DFT results

crystal; space group; system; method; remark; CBM depth below vacuum [eV]
CuPdBiSe3; P212121; (001) surface, 13.3 Å film; r2SCAN+D3(BJ)-ATM; -; 4.6
Si3Ge2Sn (010); Cm; H-capped slab of thickness 6.0 Å; sX-LDA; -; 3.4
GaAlSeS; P-3m1; sheet, 1 layer; r2SCAN; doubtful; 3.4
CsPbBr3 (100); Cmcm; 6.7 Å thick layer; HISS+SOC; -; 3.5
BiSb3Te6; -; (010) surface slab, around 8 Å in thickness, indices relative to the ordered structure's axes; HSE06; -; 4.1
ordered GaAs0.6Sb0.4 (100); I-4m2; 4.1 Å thick layer; r2SCAN; -; 3.9
GeP; -; As atom occupying a P lattice site in a sheet, substituted fraction x = 1/18; TASK; doubtful; 4.0
In3P2As (100); Pmn21; 4.2 Å thick layer; r2SCAN; -; 3.5
LiBeN (001); P21/c; 7.1 Å thick layer; r2SCAN; -; 3.2
InAl4N2P3 (11-20); R3m; 5.5 Å thick layer; HSE12s+SOC; -; 4.3
Sn3TeSe8; -; sheet; rVV10; -; 5.3
Cd3SSe2; P63mc; (10-10) surface, 7.3 Å film; HSE06; -; 4.0
ordered Cd0.6Zn0.4Se0.2Te0.8 (11-20); R3m; 4.4 Å thick layer; r2SCAN; -; 3.2
wurtzite-derived CdGeN2 (010); -; 13.7 Å thick layer; HSEsol+SOC; -; 4.3
SnGe4Se2Te3; R3m; (11-20) surface, 8.3 Å film; LDA; -; 4.3
SrIn2N2 (11-20); P63/mmc; 3.5 Å thick layer; BEEF-vdW; -; 2.7
TlO3Cl (11-20); R3m; 6.0 Å thick layer; LDA; -; 2.7
TiS2; -; nanosheet; PBEsol; -; 5.8
ordered In0.4Ga0.6As0.2Sb0.8 (010); Imm2; 6.6 Å thick layer; r2SCAN; -; 4.6
GdAlO3 perovskite (100); -; 8.0 Å thick layer; HSE06; -; 2.4
KClF2; R-3m; (11-20) surface, 13.0 Å film; HSEsol; -; 2.4
ordered Ge0.2Si0.8 (101); I41/amd; H-capped slab of thickness 11.5 Å; LAK; -; 3.3
KHS (100); Cmcm; 9.3 Å thick layer; r2SCAN; -; 1.0
ordered Mg0.25Zn0.75S (010); Cm; 9.6 Å thick layer; r2SCAN; -; 3.1